Compound & Case & Method & Remark & ¹⁷O quadrupolar coupling constant C_Q [MHz] & Quadrupole asymmetry parameter η \\
\hline
melt-quenched amorphous InGaZnO₄ (quench rate 270 K/ps) & O atom (bonded to 1 In and 3 Zn; 3.84 Å from the defect) at an O vacancy (charge +2; the missing O was bonded to 1 In, 1 Ga and 1 Zn; nearest metals In at 1.9 Å, Zn at 2.0 Å, Ga at 2.5 Å, Ga at 3.1 Å and Ga at 3.3 Å) & r2SCAN & such values missed their lab check; a learned potential made the glass & 2.17 & 0.58 \\